DFT results

We ran mBEEF on Sr2InSn (space group Fm-3m) (remark: doubtful: it includes the strain energy of another functional's geometry) and found that its enthalpy of formation is -0.55 eV atom⁻¹. When AgCl6Cs2Ir (space group Fm-3m, cubic) is calculated with PET-OMat-S (machine-learned potential), the enthalpy of formation is -1.26 eV atom⁻¹. We ran r2SCAN+rVV10 on Al3CoSc3Sn2 (space group P-62m, hexagonal) and found that its enthalpy of formation is -0.62 eV atom⁻¹. When Co2Fe4SiSn (space group P-4m2, tetragonal) is calculated with PET-OMat-S (machine-learned potential), the enthalpy of formation is -0.16 eV atom⁻¹. When Ge4P4Ru (space group P1, triclinic) is calculated with hybrid DFT (HSE06), the enthalpy of formation is -0.31 eV atom⁻¹. When AlGa7P2Sb6 (space group R3m, rhombohedral) is calculated with hybrid DFT (HSE06), the enthalpy of formation is -0.26 eV atom⁻¹. When Ga4In2S5Se (space group Cm, monoclinic) is calculated with PBEsol+D3(BJ) (remark: doubtful: it includes the strain energy of another functional's geometry), the enthalpy of formation is -0.62 eV atom⁻¹. We ran DFT (r2SCAN) on HfZrMoZn (space group F-43m) and found that its enthalpy of formation is -0.14 eV atom⁻¹. We ran PBEsol+D3 on AlBaGaS3Se (space group Aem2, orthorhombic) (remark: doubtful: it includes the strain energy of another functional's geometry) and found that its enthalpy of formation is -1.36 eV atom⁻¹. When As2Se4Sr (space group P1, triclinic) is calculated with DFT (r2SCAN), the enthalpy of formation is -0.72 eV atom⁻¹. When a 2D form of Ge2P2Sr (space group R-3m, rhombohedral) (layer number N = 1) is calculated with r2SCAN+rVV10, the enthalpy of formation is -0.36 eV atom⁻¹. We ran hybrid DFT (HSE06) on Hf6InN (space group R-3, rhombohedral) (remark: doubtful: it includes the strain energy of another functional's geometry) and found that its enthalpy of formation is -0.51 eV atom⁻¹. When Se2TeZr3 (space group R32, rhombohedral) is calculated with optPBE-vdW, the enthalpy of formation is -1.16 eV atom⁻¹. We ran DFT (r2SCAN) on Co12NiPtRh2 (space group I4/mmm, tetragonal) (remark: doubtful: it includes the strain energy of another functional's geometry) and found that its enthalpy of formation is -0.02 eV atom⁻¹. We ran PET-OMat-S (machine-learned potential) on Ta3TiRh4Cu16 (space group P-43m) and found that its enthalpy of formation is -0.12 eV atom⁻¹. We ran r2SCAN+D3(BJ) on AlBr4Ni3Te4 (space group P1, triclinic) (remark: doubtful: it includes the strain energy of another functional's geometry) and found that its enthalpy of formation is -0.50 eV atom⁻¹. We ran DFT-PBEsol on Cl4Cs2I2Te (space group I4/mmm, tetragonal) and found that its enthalpy of formation is -1.27 eV atom⁻¹. We ran DFT (r2SCAN) on Si2Ta2V (space group P4/mbm, tetragonal) and found that its enthalpy of formation is -0.58 eV atom⁻¹. When Co4Ge4Sn2Y (space group I-42m, tetragonal) is calculated with BEEF-vdW (remark: doubtful: it includes the strain energy of another functional's geometry), the enthalpy of formation is -0.27 eV atom⁻¹. When La3Sc3As2S (space group Cm) is calculated with optB88-vdW, the enthalpy of formation is -1.16 eV atom⁻¹. We ran OFR2 on Ba5In4Mg4 (space group C2/m, monoclinic) (remark: doubtful: it includes the strain energy of another functional's geometry) and found that its enthalpy of formation is -0.34 eV atom⁻¹. We ran PET-OMat-S (machine-learned potential) on Ag2GeTe3 (space group Cmc21) and found that its enthalpy of formation is -0.09 eV atom⁻¹. When Hf6Ta2Si2GeC (space group C2) is calculated with BLYP (remark: doubtful: it includes the strain energy of another functional's geometry), the enthalpy of formation is -0.32 eV atom⁻¹. We ran OFR2 on Al3Co2PdZr3 (space group P-62m, hexagonal) (remark: doubtful: it includes the strain energy of another functional's geometry) and found that its enthalpy of formation is -0.64 eV atom⁻¹.